Simulation summary

formula; system; functional; remark; ¹⁷O NMR quadrupolar coupling parameter C_Q [MHz]
InGaZnO4 (amorphous); "O atom (bonded to 3 In and 1 Ga; 2.67 Å from the defect) at an O vacancy (charge 0; the missing O was bonded to 3 In and 1 Ga; nearest metals In at 1.8 Å, In at 2.0 Å, In at 2.2 Å, Ga at 2.4 Å and Ga at 3.3 Å)"; HSE06 on r2SCAN geometries; "such values missed their lab check; a learned potential made the glass"; -2.26
amorphous mixed oxide of indium, gallium and zinc in the atomic proportions 1:2:1; "O atom (bonded to 1 In, 2 Ga and 1 Zn; 3.57 Å from the defect) at an O vacancy (charge +2; the missing O was bonded to 3 Ga; nearest metals Ga at 2.0 Å, Ga at 2.1 Å, Ga at 2.2 Å, Zn at 2.7 Å and Zn at 3.1 Å)"; HSE06 on r2SCAN geometries; "such values missed their lab check; a learned potential made the glass; the sign means little, as η is near 1"; -1.70